Crystal  Symmetry  Functional  Remark  Result
CaMo₂O₄  Fd3̄m  r2SCAN+U+rVV10  without scattering by spins  κph,a (300 K, r2SCAN+U BTE) 11.57 W m-1 K-1; r2SCAN+U phonon thermal conductivity in the b direction at 300 K from the Boltzmann transport equation 11.57 W m-1 K-1; c-axis lattice thermal conductivity at 300 K from the Boltzmann transport equation with r2SCAN+U 11.57 W m-1 K-1; r2SCAN+U BTE mean phonon thermal conductivity at 300 K neglecting phonon-isotope scattering 11.98 W m-1 K-1; lattice thermal conductivity along the most conductive direction at 300 K (BTE, r2SCAN+U) 11.57 W m-1 K-1
PaSc₂Fe  Cmcm  DFT (r2SCAN)  -  modulus of elasticity in shear 42 GPa; modulus of elasticity 106 GPa
GeNb₃S₆  P6₃/mcm  DFT (r2SCAN)  -  magnetization M 0.00 μB per atom
VMnGa5  Cmmm  phonons alone in PBEsol, with the spins held in order, at 300 K  -  resistivity due to electron-phonon scattering at 300 K 52.72 μΩ-cm; electron mean free path due to electron-phonon scattering at 300 K 5.9 nm